First-principles data

Calculations on Au2ClCs2HRb2 in No. 10 with DFT (PBEsol) yield an aggregate shear-wave velocity VS of 1.092 km/s and a Debye characteristic temperature from elastic data of 107.7 K.

Calculations on InGaAl4Sb6 (indium gallium aluminum antimonide) in No. 156 with r²SCAN0 yield a calculated smallest valence-to-conduction band gap at the same k-point of 1.632 eV.

Calculations on Mn3HgTe4 (manganese mercury telluride) in No. 160 with r²SCAN+rVV10 (remark: not the ground state) yield a hole conductivity effective mass (directional harmonic mean) of 0.148 m₀ and a largest atomic spin magnetic moment of 4.645 μ_B.

With DD-PBE0, we obtain for strontium carbide in No. 136 a calculated electronic band gap of 4.3 eV.